Calculated properties

| Compound | Space group | System | Theory | Remark | Result |
|---|---|---|---|---|---|
| Bi₅As₄Te | Immm | - | DFT (r2SCAN) | - | D(E) averaged from about 0.2 eV below to about 0.2 eV above EF 0.358 states/eV per atom |
| MnNi6Ga | P-6m2 | - | DFT (r2SCAN) | - | D(E) averaged from about 0.2 eV below to about 0.2 eV above EF 0.770 states/eV per atom; spin polarisation of the electronic states near the Fermi level -50.13 %; highest spin magnetic moment among all atomic sites 3.688 μB |
| ZnCuAgGeTe₄ | I4̄ | +2% (001) biaxial strain | DFT-PBEsol | - | D(E) averaged from about 0.2 eV below to about 0.2 eV above EF 0.122 states/eV per atom; energy difference ΔE with respect to the unstrained lattice 3.503 meV atom⁻¹; ⟨σ∥⟩ (tension positive) 1.000 GPa |
| In₂Lu | P6/mmm | - | DFT (r2SCAN) | - | D(E) averaged from about 0.2 eV below to about 0.2 eV above EF 0.371 states/eV per atom; ⟨vF⟩ 6.657 10⁵ m/s |
| Mn2FePtNi2 | P4mm | - | WC | - | D(E) averaged from about 0.2 eV below to about 0.2 eV above EF 0.781 states/eV per atom; spin polarisation of the electronic states near the Fermi level -37.51 %; highest spin magnetic moment among all atomic sites 3.360 μB |
| Sc2CoAl4Ge2 | I4/mmm | -3.6% biaxial strain in the (100) plane, other dimensions held | r2SCAN+SOC | - | D(E) averaged from about 0.2 eV below to about 0.2 eV above EF 0.239 states/eV per atom |
| PtCo₂Fe₃Mn₂ | C2/m | [001] axis strained uniaxially by +2.4% | DFT-PBEsol | - | D(E) averaged from about 0.2 eV below to about 0.2 eV above EF 0.649 states/eV per atom; spin polarisation of the electronic states near the Fermi level 23.90 %; highest spin magnetic moment among all atomic sites 2.982 μB; energy difference ΔE with respect to the unstrained lattice 3.144 meV atom⁻¹; applied uniaxial stress (σ > 0 for tension) 3.544 GPa |
| CuRu₂Hf | P4/mmm | - | rSCAN | - | D(E) averaged from about 0.2 eV below to about 0.2 eV above EF 1.073 states/eV per atom; ⟨vF⟩ 3.513 10⁵ m/s |
| niobium disulphide (NbS₂) | P6̄m2 | pressurized to 4 GPa | r2SCAN+D3(BJ) | - | D(E) averaged from about 0.2 eV below to about 0.2 eV above EF 0.844 states/eV per atom; ⟨vF⟩ 2.674 10⁵ m/s |
| LiPtZr₃Hf₃ | R3 | - | optPBE-vdW | - | D(E) averaged from about 0.2 eV below to about 0.2 eV above EF 1.414 states/eV per atom |
| Mo₄NbAl₃ | P4/mmm | - | DFT (LDA) | - | D(E) averaged from about 0.2 eV below to about 0.2 eV above EF 0.650 states/eV per atom |
| AlNi₄U | F4̄3m | +2% (001) biaxial strain | r2SCAN+rVV10 | doubtful: the average over energy may be far from the value at the Fermi level itself, and can even change the other way | D(E) averaged from about 0.2 eV below to about 0.2 eV above EF 1.203 states/eV per atom |
| NiIrMo | P2₁/m | - | DFT (r2SCAN) | - | D(E) averaged from about 0.2 eV below to about 0.2 eV above EF 0.735 states/eV per atom |
| SnMgLi₂ | F4̄3m | - | AM05 | - | D(E) averaged from about 0.2 eV below to about 0.2 eV above EF 0.094 states/eV per atom |
| Cu₅AuAg₂ | Amm2 | - | DFT (r2SCAN) | - | D(E) averaged from about 0.2 eV below to about 0.2 eV above EF 0.269 states/eV per atom |
| ZnLi₃ | Fm3̄m | - | GW (G₀W₀@PBEsol) | - | D(E) averaged from about 0.2 eV below to about 0.2 eV above EF 0.460 states/eV per atom; ⟨vF⟩ 7.177 10⁵ m/s |